First-principles data

Formula & Symmetry & Case & Method & Remark & Top optical phonon [cm-1] \\
\hline
tetragonal Al2Se2Te & I41md, No. 109 & uniaxial [100] strain of -4.5% & GGA-PBEsol & without LO-TO splitting & 434 \\
tetragonal Mg2ZnO3 & I4/mmm, No. 139 & at a pressure of 16 GPa & GGA-PBEsol & without LO-TO splitting & 602 \\
tetragonal Hf2CO & P4/mmm, No. 123 & - & r²SCAN & without LO-TO splitting & 539 \\
trigonal Pd2Ga3 & P-3m1, No. 164 & - & GGA-PBEsol & without LO-TO splitting & 222 \\
L12 Pt3Ti & - & - & EAM (force field) & without LO-TO splitting & 240 \\
trigonal NaRhS2 & P-3m1, No. 164 & uniaxial [11-20] strain of +2% & r²SCAN+D3(BJ)-ATM & without LO-TO splitting & 327 \\
trigonal Sc2CF2 & P-3m1, No. 164 & - & rVV10 & without LO-TO splitting & 634 \\
trigonal MgPbSe2 & P-3m1, No. 164 & - & GGA-PBEsol & without LO-TO splitting & 246 \\
cubic Li3Ga & Fm-3m, No. 225 & - & PET-OMat-S (machine-learned potential) & without LO-TO splitting & 377 \\
tetragonal AlNbO4 & I-4m2, No. 119 & input structure: Imm2 & r²SCAN+D3(BJ) & without LO-TO splitting & 714 \\
tetragonal Mg2YSi2 & P4/mmm, No. 123 & -1.6% (001) biaxial strain & HSE & without LO-TO splitting & 489 \\
K2CoF2Br2 & C2/m & - & CHGNet 0.3.0 (machine-learned potential) & without LO-TO splitting & 357 \\
Li4Se3S & P3m1 & - & r²SCAN & without LO-TO splitting & 357 \\
beta-Al2TiO5 & Cmcm, No. 63 & uniaxial [010] strain of -2.4% & r²SCAN & without LO-TO splitting & 922 \\
trigonal GaSbSSe2 & P3m1, No. 156 & - & rVV10 & without LO-TO splitting & 218 \\
tetragonal YRuGa5 & P4/mmm, No. 123 & - & MACE-MPA-0 (machine-learned potential) & without LO-TO splitting & 235 \\